Calculated properties

## Sr₃GeO₅ (P4/ncc)
r2SCAN shifted to the HSE06 gap results
direct optical absorption onset E_onset at 1 μm⁻¹: 4.70 eV
calculated absorption edge offset above Eg: 0.08 eV
direct optical absorption onset E_onset at 10 μm⁻¹: 6.44 eV
direct optical absorption coefficient α at λ = 589 nm: 0.00 per μm
ideal PCE at 0.5 μm absorber thickness (direct transitions only): 0.0 %

## Ca₂YbTe₃ (P-3m1)
HSE06 results
calculated electronic band gap: 1.5 eV

## La2Pd4GeSb3 (P-4m2)
r2SCAN results
average imaginary part of the interband relative permittivity (800–2500 nm): 27

## Na₃Pb₂USe₆ (C2/m)
r2SCAN+rVV10 results
separation of the two highest valence bands in the VBM spin channel: 0.00 eV